| Formula | Space group | Method | Im ε_inter at ħω = 0.5 eV | Im ε_inter at ħω = 0.75 eV | Im ε_inter at ħω = 1 eV | Im ε_inter at ħω = 1.25 eV | Im ε_inter at ħω = 1.5 eV | Im ε_inter at ħω = 2 eV |
|---|---|---|---|---|---|---|---|---|
| AuGeTe | Pmn2₁ | r2SCAN+rVV10 | 10 | 5.0 | 6.0 | 6.1 | 9.7 | 22 |
| AlFe₂Zr | Fm-3m | DFT-r2SCAN | 65 | 42 | 38 | 33 | 21 | 15 |